Computed values

Q: What does harmonic transition-state theory on optB88-vdW//rev-vdW-DF2 give for the surface reaction CH₃C(C)CC(CH₃)CHO(ads) + O(ads) → CH₃C(C)CC(CH₃)CO(ads) + OH(ads) on Ru(101̄1) (remark: the same calculation in rev-vdW-DF2 missed its lab check on barriers; a lower path, on which other bonds change too, may exist)?
A: The log10 of the forward rate coefficient in s⁻¹ per surface site at 200 °C, for unit coverages of the reactants is -1.3, the log10 of the forward rate coefficient in s⁻¹ per surface site at 300 °C, for unit coverages of the reactants is 1.3, the log10 of the forward rate coefficient in s⁻¹ per surface site at 400 °C, for unit coverages of the reactants is 3.2 and the log10 kb (s⁻¹ per site, unit coverages) at 300 °C is 1.6.

Task: estimate the harmonic transition-state theory on r2SCAN+rVV10//rev-vdW-DF2 result for the elementary step SiF₂* + * → SiF* + F* on tetragonal WSi₂(112) with Si termination (remark: the same calculation in rev-vdW-DF2 missed its lab check on barriers; the surface itself rearranges).
Answer: log₁₀ of the forward rate constant kf (s⁻¹) at 200 °C 4.8, log₁₀ of the forward rate constant kf (s⁻¹) at 300 °C 6.1, log₁₀ of the forward rate constant kf (s⁻¹) at 400 °C 7.0, log10 kb (s⁻¹ per site, unit coverages) at 300 °C 4.7 and common logarithm of the reaction probability per molecule striking the surface from the gas at 300 °C 0.0